{"compound": "amorphous Hf0.61Zr0.23Mg0.16O1.6N0.16", "method": "r2SCAN", "remark": "a learned potential made the glass", "DC dielectric constant": 18.8}
{"compound": "amorphous SiO0.51N0.99", "method": "r2SCAN", "remark": "a learned potential made the glass", "DC dielectric constant": 7.10}
{"compound": "amorphous TiO2-Nb2O5 (molar ratio 84.4:15.6)", "method": "r2SCAN", "remark": "a learned potential made the glass", "DC dielectric constant": 29.0}
{"compound": "amorphous Se82Si18", "method": "r2SCAN", "remark": "a learned potential made the glass", "DC dielectric constant": 6.91}
{"compound": "amorphous ZrO2-La2O3 (molar ratio 85.7:14.3)", "method": "r2SCAN", "remark": "a learned potential made the glass", "DC dielectric constant": 22.9}
{"compound": "amorphous Si0.51B0.49O1.03N0.48", "method": "r2SCAN", "remark": "a learned potential made the glass", "DC dielectric constant": 4.67}
{"compound": "amorphous ZrO2-HfO2-La2O3 (molar ratio 68.1:23.8:8.1)", "method": "r2SCAN", "remark": "a learned potential made the glass", "DC dielectric constant": 22.4}
{"compound": "amorphous Al2O3-B2O3 (molar ratio 50:50)", "method": "r2SCAN", "remark": "a learned potential made the glass", "DC dielectric constant": 6.18}
{"compound": "amorphous HfO2-La2O3-SiO2-Ta2O5 (molar ratio 59.3:13.4:24.4:2.9)", "method": "r2SCAN", "remark": "a learned potential made the glass", "DC dielectric constant": 15.1}
{"compound": "amorphous Al0.62Si0.38O0.79N0.6", "method": "r2SCAN", "remark": "a learned potential made the glass", "DC dielectric constant": 8.09}
{"compound": "amorphous Zr84Ti16 oxide", "method": "r2SCAN", "remark": "a learned potential made the glass", "DC dielectric constant": 24.7}
{"compound": "amorphous Se68Ge21Sb11", "method": "r2SCAN", "remark": "a learned potential made the glass", "DC dielectric constant": 10.4}
{"compound": "amorphous Si0.3B0.43H0.27 (mass density 2.060 g cm⁻³)", "method": "r2SCAN", "remark": "a learned potential made the glass", "DC dielectric constant": 14.1}
{"compound": "amorphous HfO2-Sc2O3 (molar ratio 78:22)", "method": "r2SCAN", "remark": "a learned potential made the glass", "DC dielectric constant": 20.1}
{"compound": "amorphous Se66Ga24Ge5Sb5", "method": "r2SCAN", "remark": "a learned potential made the glass", "DC dielectric constant": 13.6}
{"compound": "amorphous Al0.81Hf0.19O1.39N0.14", "method": "r2SCAN", "remark": "a learned potential made the glass", "DC dielectric constant": 10.8}
{"compound": "amorphous Ta2O5-Al2O3-PbO (molar ratio 43.7:24.4:31.9)", "method": "r2SCAN", "remark": "a learned potential made the glass", "DC dielectric constant": 15.1}
{"compound": "amorphous Al2O3-HfO2-TiO2 (molar ratio 40.8:32.4:26.8)", "method": "r2SCAN", "remark": "a learned potential made the glass", "DC dielectric constant": 14.7}
{"compound": "amorphous Hf48Zr40Sc12 oxide", "method": "r2SCAN", "remark": "a learned potential made the glass", "DC dielectric constant": 21.8}
{"compound": "amorphous Ta57Ti43 oxide", "method": "r2SCAN", "remark": "a learned potential made the glass", "DC dielectric constant": 23.5}
{"compound": "amorphous Ta29Zr25Hf23Si23 oxide", "method": "r2SCAN", "remark": "a learned potential made the glass", "DC dielectric constant": 14.0}
{"compound": "amorphous ZrO2-Ta2O5 (molar ratio 78:22)", "method": "r2SCAN", "remark": "a learned potential made the glass", "DC dielectric constant": 23.3}
{"compound": "amorphous Si0.59Al0.25La0.16O1.15N0.43", "method": "r2SCAN", "remark": "a learned potential made the glass", "DC dielectric constant": 9.70}
{"compound": "amorphous Sn68Ga32 oxide", "method": "r2SCAN", "remark": "a learned potential made the glass", "DC dielectric constant": 13.3}
{"compound": "amorphous Si45B36Al19 oxynitride with 45% N", "method": "r2SCAN", "remark": "a learned potential made the glass", "DC dielectric constant": 6.57}
{"compound": "amorphous SiO2-GeO2-Al2O3 (molar ratio 80.4:16.5:3.1)", "method": "r2SCAN", "remark": "a learned potential made the glass", "DC dielectric constant": 4.35}
{"compound": "amorphous La2O3-Al2O3-HfO2 (molar ratio 26.5:25:48.5)", "method": "r2SCAN", "remark": "a learned potential made the glass", "DC dielectric constant": 17.4}
{"compound": "amorphous Ta2O5-TiO2 (molar ratio 83.5:16.5)", "method": "r2SCAN", "remark": "a learned potential made the glass", "DC dielectric constant": 20.4}
{"compound": "amorphous As39S33Sb28", "method": "r2SCAN", "remark": "a learned potential made the glass", "DC dielectric constant": 18.2}
{"compound": "amorphous Nb78Si15Ti7 oxide", "method": "r2SCAN", "remark": "a learned potential made the glass", "DC dielectric constant": 18.6}
{"compound": "amorphous Zr0.58Sr0.34Si0.08O1.38N0.19", "method": "r2SCAN", "remark": "a learned potential made the glass", "DC dielectric constant": 17.3}
{"compound": "amorphous HfO2-La2O3 (molar ratio 78:22)", "method": "r2SCAN", "remark": "a learned potential made the glass", "DC dielectric constant": 22.6}